Computed values

r2SCAN+U run on SrBe2MnF8 (space group C2/m) finished: hole eff. mass (b direction) = 14 m_0
r2SCAN+rVV10 run on Lu(OH)2Br (space group Pnma) finished: m*_h,∥c = 1.1 m_0, hole eff. mass (b direction) = 3.0 m_0, m_h* along a = 9.7 m_0
r²SCAN run on Al4Si2O8(OH)F3 (space group Pc) finished: hole eff. mass (11° from a) = 1.9 m_0, hole mass 11° off the ab-plane normal = 6.1 m_0, hole eff. mass (b direction) = 20 m_0
r2SCAN+rVV10 run on OsIBr3 (space group Cc) finished: hole eff. mass (3° from c) = 1.8 m_0, hole eff. mass (b direction) = 7.4 m_0, hole effective mass at 3° from the normal to the bc plane = 14 m_0
r²SCAN run on LiBaInF6 (space group P-31c) finished: effective mass of holes in the a–b plane = 12 m_0, m*_h,∥c = 9.6 m_0
r2SCAN+rVV10 run on C12H15ClN2OS (space group P-1) finished: hole eff. mass (b direction) = 9.0 m_0
r2SCAN+rVV10 run on FrAgUSe3 (space group Cmcm) finished: m*_h,∥c = 3.3 m_0, m_h* along a = 3.5 m_0
r²SCAN run on MgCd2UO6 (space group P21/c) finished: hole effective mass at 7° from the normal to the bc plane = 1.3 m_0, hole eff. mass (b direction) = 1.4 m_0, hole eff. mass (7° from c) = 4.4 m_0
r2SCAN+rVV10 run on Cs2NdTbS4 (space group P-3m1) finished: effective mass of holes in the a–b plane = 1.1 m_0, m*_h,∥c = 7.4 m_0
r2SCAN+rVV10 run on C16H26FeSe2Si2 (space group P-1) finished: hole eff. mass (3° from a) = 48 m_0
r2SCAN+rVV10 run on Cs2MoS4 (space group Pnma) finished: hole eff. mass (b direction) = 1.6 m_0, m*_h,∥c = 2.5 m_0, m_h* along a = 7.7 m_0
r2SCAN+rVV10 run on CuPuCl6 (space group C2/m) finished: effective mass of holes in a direction inclined at 2° to [10−1] = 0.75 m_0, effective mass of holes in a direction inclined at 2° to [101] = 10 m_0
r2SCAN+U run on BaMg30MnO32 (space group P4/mmm) finished: effective mass of holes in the a–b plane = 23 m_0
r2SCAN+rVV10 run on Ca5SnTe6 (space group C2/m) finished: hole effective mass at 15° from the normal to the bc plane = 0.96 m_0, hole eff. mass (b direction) = 1.8 m_0, hole eff. mass (15° from c) = 2.4 m_0
r2SCAN+U run on Mn2FeAlO6 (space group P1) finished: effective mass of holes in a direction inclined at 25° to [01−1] = 0.93 m_0, effective mass of holes in a direction inclined at 2° to [011] = 4.5 m_0, effective mass of holes in a direction inclined at 23° to [10−1] = 6.0 m_0
r²SCAN run on alpha-Al2O3 finished: effective mass of holes in the a–b plane = 4.7 m_0, m*_h,∥c = 2.1 m_0
r²SCAN run on LiInSnF6 (space group P-31c) finished: effective mass of holes in the a–b plane = 1.4 m_0, m*_h,∥c = 1.1 m_0
r²SCAN run on Ba3PdAl10O20 (space group C2/m) finished: m*_h,∥c = 1.4 m_0
r²SCAN run on La2SnO5 (space group Pbam) finished: m_h* along a = 1.3 m_0, m*_h,∥c = 3.2 m_0, hole eff. mass (b direction) = 4.6 m_0
r²SCAN run on alpha-KB3H8 finished: hole eff. mass (b direction) = 1.5 m_0, effective mass of holes in the [101] direction = 1.7 m_0, effective mass of holes in a direction inclined at 3° to [10−1] = 8.5 m_0
r2SCAN+U+rVV10 run on NaTlCo2Cl8 (space group P-1) finished: effective mass of holes in a direction inclined at 10° to [101] = 3.1 m_0, effective mass of holes in a direction inclined at 3° to [11−1] = 4.2 m_0, effective mass of holes in a direction inclined at 16° to [1−10] = 15 m_0
r2SCAN+rVV10 run on Rb5OBrCl2 (space group Immm) finished: m_h* along a = 0.44 m_0
r2SCAN+U+rVV10 run on MnMoTeO6 (space group P21212) finished: hole eff. mass (b direction) = 3.4 m_0, m_h* along a = 8.1 m_0, m*_h,∥c = 23 m_0
r²SCAN run on KAl3Si3O10(OH)2 (space group Cc) finished: m_h* along a = 8.5 m_0, hole eff. mass (b direction) = 29 m_0